WMoAl10 in P312 was studied in PBE (remark: doubtful: the average over energy may be far from the value at the Fermi level itself, and can even change the other way), where its density of states within about 0.4 eV of the Fermi level equals 0.197 states/eV per atom.

Ga replacing Cr (Ga_Cr) in rutile CrO₂ (on 1 of 8 sublattice sites) was studied in PBEsol, where its density of states within about 0.4 eV of the Fermi level equals 0.368 states/eV per atom, its spin polarisation near the Fermi level equals 97.92 %, its net spin moment of the cell equals 13 μB and its largest spin moment on one atom equals 2.021 μB.

NbTiCN in I4̄m2 was studied in LDA, where its density of states within about 0.4 eV of the Fermi level equals 0.349 states/eV per atom.

Within r2SCAN, a neutral Nb-on-Pt antisite in Nb2RuPt in P4/mmm (32-atom cell) is found to have a density of states within about 0.4 eV of the Fermi level of 0.718 states/eV per atom.

Within PBEsol, Pt6GaSn in P4/mmm is found to have a density of states within about 0.4 eV of the Fermi level of 0.451 states/eV per atom.

Within SCAN, a 2D sheet of PbSnSe₃ is found to have a density of states within about 0.4 eV of the Fermi level of 0.314 states/eV per atom.

Within GFN1-xTB (tight binding), Ga substituting for W in NbWSe4 in P-6m2 (1 in 4) (remark: doubtful: it relaxed to a cell whose proportions differ from the given one's by over 8%) is found to have a density of states within about 0.4 eV of the Fermi level of 0.762 states/eV per atom.

Within PBE, Zn replacing Ni (Zn_Ni) in NiSi in Pmmn (25% Zn doping, +0.75% biaxial strain in the (001) plane) is found to have a density of states within about 0.4 eV of the Fermi level of 0.379 states/eV per atom.

Ti3MoSi4 in Pmmm (under -1.5% of biaxial strain in the (010) plane (on the ordered crystal's own axes)) was studied in PBEsol, where its density of states within about 0.4 eV of the Fermi level equals 0.607 states/eV per atom.

ordered Rb₀.₅K₀.₅Ba₂.₅Sr₀.₅ in Amm2 was studied in PBEsol, where its density of states within about 0.4 eV of the Fermi level equals 1.509 states/eV per atom and its energy of mixing from RbKBa6 and RbKSr6 in the P-6m2 structure equals -0.605 meV/atom.

Within PBEsol, cubic perovskite BaNbO₃ is found to have a density of states within about 0.4 eV of the Fermi level of 0.242 states/eV per atom.

Ti2MoSi6 in C222 was studied in PBE, where its density of states within about 0.4 eV of the Fermi level equals 0.324 states/eV per atom.